First-principles data

Q: What does transition-state theory on RPBE with r2SCAN+rVV10's prefactor give for a single Mg atom adsorbed on Cu(110) (remark: the same calculation in r2SCAN+rVV10 missed its lab check on barriers; the prefactor is assumed, and may be tenfold off)?
A: The kex per path, adatom ↔ surface atom (T = 25 °C) is 9.1e+08 s⁻¹, the kex per path, adatom ↔ surface atom (T = 100 °C) is 4.5e+09 s⁻¹, the kex per path, adatom ↔ surface atom (T = 250 °C) is 2.8e+10 s⁻¹ and the kex per path, adatom ↔ surface atom (T = 400 °C) is 7.8e+10 s⁻¹.